| compound | space group | functional | result |
|---|---|---|---|
| Ag4Te2SeS5 | Amm2 | r²SCAN+rVV10 | Ag-4d N(EF) per eV per Ag atom 0.14; Te-5s N(EF) per eV per Te atom 0.002; Te-5p N(EF) per eV per Te atom 0.11; Se-4p N(EF) per eV per Se atom 0.60; S-3p N(EF) per eV per S atom 0.24 |
| Y₅Cu₂ | C2/c | r2SCAN | Y-4d N(EF) per eV per Y atom 0.91; Cu-3d N(EF) per eV per Cu atom 0.073 |
| PdPt5 | P4/mmm | r2SCAN | Pd-4d N(EF) per eV per Pd atom 1.54; Pt-5d N(EF) per eV per Pt atom 1.64 |
| TiAuZn | P-6m2 | r2SCAN | Ti-3d N(EF) per eV per Ti atom 1.17; Au-5d N(EF) per eV per Au atom 0.10; Zn-3d N(EF) per eV per Zn atom 0.011 |
| Cs3Bi2 | C2/c | r²SCAN+rVV10 | Bi-6s N(EF) per eV per Bi atom 0.002; Bi-6p N(EF) per eV per Bi atom 1.27 |
| Mg₄NiPd₃ | R-3m | r2SCAN | Ni-3d N(EF) per eV per Ni atom 0.83; Pd-4d N(EF) per eV per Pd atom 0.24 |
| Ir5Zn2SiB2 | P4/mbm | r2SCAN | Ir-5d N(EF) per eV per Ir atom 0.14; Zn-3d N(EF) per eV per Zn atom 0.005; Si-3p N(EF) per eV per Si atom 0.054; B-2p N(EF) per eV per B atom 0.056 |
| ZrCoCuIn | F-43m | r2SCAN | Zr-4d N(EF) per eV per Zr atom 0.64; Co-3d N(EF) per eV per Co atom 0.44; Cu-3d N(EF) per eV per Cu atom 0.14; In-5s N(EF) per eV per In atom 0.009; In-5p N(EF) per eV per In atom 0.14 |